{"formula": "amorphous SiOCN with 11 at.% H (Si40O40N18C10H14 model)", "case": "one CO molecule, at one cell's bottleneck, in a ring of 8 Si, 2 C, 1 N and 5 O atoms, centred 1.94 Å from the nearest atom of the undisturbed glass, closest contact C to H 2.32 Å", "xc": "transition-state theory on r2SCAN+rVV10", "remark": "not checked against measurements; the glass is a bond-switching model; for the intact gas, which may also react with the glass; uncertain by an order of magnitude or more; a real film may be far more permeable", "base-10 logarithm of the gas permeability of that cell in mol/(m·s·Pa) at 25 °C in the dilute limit": -32.8, "base-10 logarithm of the gas permeability of that cell in mol/(m·s·Pa) at 200 °C in the dilute limit": -26.4, "base-10 logarithm of the gas permeability of that cell in mol/(m·s·Pa) at 400 °C in the dilute limit": -23.1}
{"formula": "Hf2Si2O5N2 (amorphous)", "case": "one Ar atom", "xc": "transition-state theory on r2SCAN on r2SCAN+rVV10 geometries", "remark": "not checked against measurements; a learned potential made the glass; uncertain by an order of magnitude or more; a real film may be far more permeable; in some cells what the saddle joins is unconfirmed, or the top is approximate, as no saddle converged", "decadic logarithm of the gas permeability coefficient in mol/(m s Pa), low-concentration limit, 25 °C, median of 5 model cells": -77.4, "decadic logarithm of the gas permeability coefficient in mol/(m s Pa), low-concentration limit, 200 °C, median of 5 model cells": -54.1, "decadic logarithm of the gas permeability coefficient in mol/(m s Pa), low-concentration limit, 400 °C, median of 5 model cells": -42.3, "decadic logarithm of the gas permeability coefficient in mol/(m s Pa), low-concentration limit, 900 °C, median of 5 model cells": -30.4}